DFT results

* InGaAlP3 in P3m1, +1.5% biaxial strain in the (0001) plane, other dimensions held: r2SCAN average nearest-neighbor distance ⟨dNN⟩ 2.407 Å, distance from indium to the closest atom in its first coordination shell 2.512 Å, maximum first-shell bond length around indium 2.563 Å
* BaSrTiTe2Se2 in P21: evGW0@r2SCAN theoretical E_gap 3.1 eV
* trigonal PbSrLi2P2 in P-3m1: SevenNet-l3i5 (machine-learned potential) (remark: without LO-TO splitting) highest phonon wavenumber at q = 0 (without LO–TO splitting) 332 cm-1
* monoclinic Pt5W in P2/m: vdW-DF2 DOS within ~0.4 eV of EF 1.025 states/eV per atom
* orthorhombic RhSn2Cu9 in Immm: HSE06 theoretical E_gap 0.0 eV
* tetragonal GaLuY2N in P4/mmm: r2SCAN ρ 7.041 g/cm³, average nearest-neighbor distance ⟨dNN⟩ 2.526 Å, lattice parameter a 4.730 Å, unit-cell edge length c 4.602 Å, mean Lu-site bond distance (CN = 2) 2.301 Å
* rhombohedral Al2BiLaO6 in R3, (0001) biaxial strain, ε = +1%: HSE06+BSE 589 nm refractive index with excitonic contributions included 2.389
* NiAs-type MgS in P63/mmc: HSE06 theoretical lowest direct bandgap 4.696 eV
* cubic Ir3Cr in Pm-3m, (110) biaxial strain, ε = -0.75%: LDA (VWN) DOS within ~0.2 eV of EF 0.746 states/eV per atom, mean magnitude of the group velocity on the Fermi surface 5.422 10⁵ m/s, spin polarisation of the electronic states near the Fermi level 38.82 %, highest spin magnetic moment among all atomic sites 1.458 μ_B
* tetragonal Sn2V2Y in I4/mmm: OFR2 V/N 20 Å³/atom
* orthorhombic Ag2AcBS4 in I222: SevenNet-0 (machine-learned potential) V/N 20 Å³/atom
* trigonal RuTi2 in P-3m1: r2SCAN+rVV10 V/N 15 Å³/atom
* CSi3 in P-6m2, +2.25% biaxial strain in the (0001) plane: r2SCAN V/N 15 Å³/atom
* cubic AlIr2Si in Fm-3m: rev-vdW-DF2 heat of formation -0.5 eV/atom
* SnZrICl5 in P1: PBEsol bulk modulus 12 GPa
* cubic IrRbCs2Cl6 in Fm-3m: vdW-DF-cx shear modulus (VRH average) 11.15 GPa, Hill Young's modulus EH 29.44 GPa, elastic tensor component C11 69.70 GPa, elastic tensor component C12 6.02 GPa, elastic tensor component C44 4.51 GPa
* orthorhombic ordered Hf0.5Ti0.5RuO4 in Cmm2: HLE17 DOS within ~0.4 eV of EF 0.500 states/eV per atom
* trigonal ZnCd5Te6 in P3m1: PET-OMat-S (machine-learned potential) V/N 35 Å³/atom
* YMn2Ga2C in P4/mmm, -3% uniaxial strain along [100]: HSE06 V/N 15 Å³/atom
* TiV5Sb2 in P-4m2: MACE-MPA-0 (machine-learned potential) shear modulus (VRH average) 65.28 GPa, Hill Young's modulus EH 171.5 GPa, elastic tensor component C11 289.2 GPa, elastic tensor component C12 100.6 GPa, elastic tensor component C13 90.06 GPa, elastic tensor component C33 245.7 GPa
* trigonal PdKO6Br in P312: r2SCAN+D3(BJ)-ATM V/N 14 Å³/atom
* orthorhombic Hf2CN in Pmma, at the lattice parameters of Nb2CN: r2SCAN average nearest-neighbor distance ⟨dNN⟩ 2.220 Å, mean Hf-site bond distance (CN = 6) 2.222 Å
* trigonal ThK2Br6 in P-31m: r2SCAN+D3(BJ) V/N 40 Å³/atom
* rhombohedral Pd2AuLa in R3m: r2SCAN lowest zone-center optical phonon frequency (negative if imaginary) 32.96 cm-1
* tetragonal Ga2ZnSe4 in P-42m: PBEsol ρ 5.283 g/cm³, average nearest-neighbor distance ⟨dNN⟩ 2.431 Å, lattice parameter a 5.428 Å, unit-cell edge length c 5.554 Å, mean Zn-site bond distance (CN = 4) 2.443 Å; vs experiment: Ga2ZnSe4 (phase not stated): density = 5.21 g/cm³ (defect chalcopyrite structure uncertain)
* cubic AgTeF6 in Fm-3m, (111) biaxial strain, ε = +0.8%: r2SCAN+rVV10 DOS within ~0.2 eV of EF 0.174 states/eV per atom
* Ti2CoAl8 in P4/mmm: PBEsol DOS within ~0.4 eV of EF 0.472 states/eV per atom, shear modulus (VRH average) 77.34 GPa, Hill Young's modulus EH 190.1 GPa, elastic tensor component C11 223.7 GPa, elastic tensor component C12 56.00 GPa, elastic tensor component C13 67.84 GPa
* monoclinic ordered AlPSe0.5S2.5 in Cm: HLE16 electron band mass 0.45 mₑ
* tetragonal BaNaP in P4/nmm: PBEsol+SOC theoretical E_gap 0.4 eV
* Co3PtN in Pm-3m, -2% biaxial strain in the (001) plane: r2SCAN+rVV10 DOS within ~0.2 eV of EF 0.762 states/eV per atom, spin polarisation of the electronic states near the Fermi level -79.52 %, highest spin magnetic moment among all atomic sites 1.808 μ_B
* orthorhombic GaNiCoHf in Imm2: PBEsol+DMFT largest lasting magnetic moment of any d shell in the paramagnetic regime 0.470 μ_B, largest instantaneous d-electron local moment 1.455 μ_B, quasiparticle mass renormalisation 1.621
* Cs3K3Br2ClI3 in Cm: PET-OMAD-S (machine-learned potential) heat of formation -1.8 eV/atom